DFT results

According to HSE06 on r2SCAN geometries, an O atom (bonded to 2 In and 1 Ga; 3.66 Å from the defect) at an O vacancy (charge +2; the missing O was bonded to 1 In, 1 Ga and 1 Zn; nearest metals Zn at 2.0 Å, In at 2.3 Å, Ga at 2.5 Å, Zn at 3.1 Å and In at 3.3 Å) in InGaZnO4 (amorphous, quench rate = 270 K/ps) (remark: such values missed their lab check; a learned potential made the glass) has a C_Q (e²qQ/h) of ¹⁷O of 6.11 MHz.